{"compound": "clean Si(001)-2×1 with rebonded SB steps", "system": "reaction SiH4(g) → SiH3* + H* (dissociative adsorption) at two neighbouring rebonded atoms at a step's foot (bare Si and bare Si), 4.73 nm² cell", "method": "transition-state theory on r²SCAN+rVV10", "remark": "this method missed its lab check on barriers; the steps were kept buckled, though a level form with spins is lower in some methods", "lg(r/s⁻¹) per free surface site, gas → TS, 1 Torr, 400 °C": 4.7, "lg(r/s⁻¹) per free surface site, gas → TS, 1 Torr, 600 °C": 4.4, "lg(r/s⁻¹) per free surface site, gas → TS, 1 Torr, 800 °C": 4.2, "lg(r/s⁻¹) per free surface site, gas → TS, 1 Torr, 1000 °C": 4.1, "log10 k_ads→TS (k in s⁻¹) at 400 °C": 10.8, "log10 k_ads→TS (k in s⁻¹) at 600 °C": 11.0}
{"compound": "amorphous SiO₂ with a surface OH concentration of 4.1 × 10¹⁴ cm⁻²", "system": "etch step (*O)3SiF + HF(g) → (*O)2SiF2 + *OH (HF breaking the Si-O back bond), at a site where one Si atom starts bonded to F at 1.58, O at 1.60, O at 1.61, O at 1.63 Å, 1.45 nm² cell", "method": "transition-state theory on RPBE//r²SCAN+rVV10", "remark": "r2SCAN+rVV10 missed its lab check on barriers; one patch of a glass that a learned potential made; one site of one small amorphous model; the reference surface relaxed to a lower form; the surface is metastable, as it has a lower form", "log10 of the pseudo-first-order rate constant in s⁻¹ per free site, from the gas at 1 Torr and 25 °C": -16.7, "log10 of the pseudo-first-order rate constant in s⁻¹ per free site, from the gas at 1 Torr and 250 °C": -8.5, "log10 of the pseudo-first-order rate constant in s⁻¹ per free site, from the gas at 1 Torr and 600 °C": -4.1}